Simulation summary

N2H4* → NH2NH* + H* on Mo(110) precovered with 8.9 Cl/nm², 1.12 nm² cell by r²SCAN+rVV10//rev-vdW-DF2 (remark: the same calculation in rev-vdW-DF2 missed its lab check on clean surfaces' barriers; the barrier may be too high, as the path starts above the reactants' lowest state; the layer rearranges into a higher form than its reference, and a lower one may exist) -> apparent activation energy relative to the gas-phase reactant 0.45 eV, ΔEa,app (covered − clean), with gas-phase reference states 1.74 eV
acac ligand detachment from Ru(acac)3* to give Ru(acac)2* + acac* on Ru(0001) with H preadsorbed at 5.0 × 10¹⁴ atoms/cm², 1.59 nm² cell, acac: acetylacetonate by rev-vdW-DF2 (remark: this method missed its lab check on clean surfaces' barriers; the search may have missed a lower arrangement of the layer; any barrier to entering the layer is left out; DFT didn't follow the whole path) -> apparent activation energy relative to the gas-phase reactant -2.72 eV
N2H4* → NH2NH* + H* on Rh(111) precovered with 4.0 Cl/nm², 1.01 nm² cell by RPBE//rev-vdW-DF2 (remark: any barrier to entering the layer is left out) -> apparent activation energy relative to the gas-phase reactant 0.53 eV